1. Pd₁₆B₃ (C2/c), (100) facet: r2SCAN work function 4.77 eV
2. CaW₂O₆ (Pnma): r2SCAN formation energy -2.54 eV per atom
3. Nb5Be2Sb (I4/mcm): r2SCAN+rVV10 bulk modulus 175 GPa
4. Hf₄PdCu (P4/mmm), (110) facet: r2SCAN surface energy 1.98 J/m²